Calculated properties

We ran RPBE at r2SCAN's lattice on the (C(Si) + H(i)) complex in Si (charge -1, C3v symmetry, local vibrational mode: the highest of 4, mainly a stretch of C-H) (remark: rough, as the stretch pulls hard on its neighbours) and found that its harmonic mode frequency ω (64-site supercell, Brillouin zone sampled at one point) is 2270 cm^-1. We ran rev-vdW-DF2 on the band of the antisymmetric Hf-Cl stretch of Cl bonded to Hf (the higher in wavenumber of 2 such; one mode per cell) at the reacting site after the step Hf-O-H* + HfCl4 → Hf-O-HfCl3* + HCl (earlier: HfCl4 binds at O-H and loses Cl as HCl, then H2O replaces the grafted group's Cl with OH, releasing HCl (three times)) on OH-terminated α-cristobalite SiO2(101) with 4.9 single Si-OH groups per nm² (lateral cell size 1.6 nm²) (remark: such values missed their lab check in r2SCAN+rVV10; the product may have lower forms; less sure, as it couples to atoms that were held) and found that its harm. freq. is 378 cm^-1.